N2/hydroxylated m-ZrO2(-111), bridging OH density 4.5 nm⁻², associative (non-dissociative) adsorption at 0.75 nm⁻² by ωB97M-V//r2SCAN+rVV10 (remark: not checked against measurements) => E_slab+ads − E_slab − E_ads,free -0.33 eV
In-Ga-Zn oxide (amorphous, 2:2:1 metal atomic ratio), O atom (bonded to 2 In and 1 Ga at 1.92 to 2.17 Å), melt-quench model no. 6, without defects by HSE06 on r2SCAN geometries (remark: such values missed their lab check; a learned potential made the glass) => ¹⁷O quadrupolar coupling constant C_Q 5.04 MHz
gaseous Zn(O2CH)2⁻, doublet, rearranged, anion of: bis(formato)zinc by ωB97X-D3(BJ) => Zn-O distance (min.) 2.027 angstrom
cubic ZnO (110) slab model (rock salt, Fm-3m, 9 cation layers, no substrate), unpassivated by r2SCAN+rVV10 (remark: the same calculation in HSE06 missed its lab check; the k-mesh can miss a band edge) => ionization energy from the bulk VBM averaged over both surfaces 5.59 eV
alpha-Al2O3 (R-3c), As on Al's site, charge +2 by HSE06 hybrid DFT => on-site force constant of As along the softest direction 38.8 eV/Å², on-site force constant of As along the intermediate principal axis 42.0 eV/Å², on-site force constant of As along the stiffest direction 42.0 eV/Å²
Ru(0001)-(2×2) with 0.25 ML of O in hcp sites, Cl atom (bonded to 3 Ru of the surface) of reacted SiMe3Cl (split into C3H9Si (on O) and Cl (on Ru)), adsorbed at a surface density of 0.99 × 10¹⁴ per cm² by r2SCAN ΔSCF on r2SCAN+rVV10 geometries (remark: not checked against measurements; other products may be lower) => core-level Cl 2p3/2 binding-energy shift (relative to Cl bonded to Si in gaseous SiMe3Cl, after adding the adsorbate-free surface's work function) -1.56 eV, initial-state part of the Cl 2p3/2 shift (relative to Cl bonded to Si in gaseous SiMe3Cl, after adding the adsorbate-free surface's work function) 1.83 eV, final-state (screening) part of the Cl 2p3/2 shift (relative to Cl bonded to Si in gaseous SiMe3Cl, after adding the adsorbate-free surface's work function) -3.39 eV
monoclinic HfO2, O-site H, 3-fold O site, q = -1, relaxed with H off-center by HSE06 hybrid DFT (remark: rough, as an atom is too loosely held to be harmonic) => H–O bond-stretching force constant (4th closest O atom among the neighbours of H and of its original site) 0.7 eV/Å²
free pair of neutral phosphorus and zirconium atoms, lowest of the calculated electronic states by scalar-relativistic r2SCAN => highest occupied orbital eigenvalue εH at 1.1 Å -3.68 eV, highest occupied orbital eigenvalue εH at 1.2 Å -3.25 eV, highest occupied orbital eigenvalue εH at 1.3 Å -2.77 eV, highest occupied orbital eigenvalue εH at 1.4 Å -3.54 eV, highest occupied orbital eigenvalue εH at 1.5 Å -3.68 eV, highest occupied orbital eigenvalue εH at 1.6 Å -3.86 eV